{"formula": "W2B", "sg": "I4/mcm, no. 140", "case": "oxygen dopant on a boron site, doped with 12.5% oxygen", "xc": "r2SCAN", "lattice constant a [Å]": 5.529, "lattice constant c [Å]": 4.833, "mean distance from the doped site to its 10 nearest neighbours [Å]": 2.425, "change in volume per atom [%]": 0.386}
{"formula": "WTaN2", "sg": "Cmc21, no. 36", "case": "hafnium dopant on a tantalum site, on 1 of 8 sublattice sites", "xc": "r2SCAN", "lattice constant a [Å]": 5.744, "lattice constant b [Å]": 5.811, "lattice constant c [Å]": 5.041, "mean distance from the doped site to its 6 nearest neighbours [Å]": 2.234, "change in volume per atom [%]": 0.492}
{"formula": "Co3IrRu", "sg": "Imm2, no. 44", "case": "(010) surface plane, 3.5 Å thick film", "xc": "BEEF-vdW", "density of states within about 0.2 eV of the Fermi level [states/eV per atom]": 1.543, "spin polarisation near the Fermi level [%]": -25.39, "largest spin moment on one atom [μB]": 1.631}
{"formula": "BiPt2Y2", "sg": "P4/mbm, no. 127", "xc": "PET-OMAD-S (machine-learned potential)", "shear modulus (Hill average) [GPa]": 38.61, "Young's modulus (Hill average) [GPa]": 102.8, "elastic constant C11 [GPa]": 149.3, "elastic constant C12 [GPa]": 90.13, "elastic constant C13 [GPa]": 76.48, "elastic constant C33 [GPa]": 134.0}
{"formula": "PbSnSeTe", "sg": "P2/m", "case": "neutral Pb-on-Sn antisite, 32-atom cell, from the pure elements", "xc": "SCAN", "remark": "doubtful: it includes the strain energy of another functional's geometry", "defect formation energy [eV]": -0.7}
{"formula": "Cu2Mg2Sr3As4", "sg": "P-3m1, no. 164", "case": "calcium dopant on a magnesium site, on 1 of 8 sublattice sites", "xc": "vdW-DF3-opt2", "calculated widest gap near the Fermi level [eV]": 0.323, "calculated gap between filled and empty levels [eV]": 0.323}
{"formula": "Sn2Si5C", "sg": "Cm", "case": "(010) surface, 3.9 Å film", "xc": "r2SCAN", "electron affinity [eV]": 4.3}
{"formula": "CsAuCdSe2", "sg": "C2/m", "case": "neutral Cd vacancy, 30-atom cell", "xc": "r2SCAN", "remark": "doubtful: the moment doesn't fit the electron count, so bands are partly filled on this k-mesh", "net spin moment of the cell [μB]": 1.411, "largest spin moment on one atom [μB]": 0.216}